Computed values

We ran AM05 on Y2SeS2 (C2/c) (remark: doubtful: it includes the strain energy of another functional's geometry) and found that its mixing energy relative to Y₂Se₃ and Y₂S₃ in the C2/c structure is -8.324 meV/atom.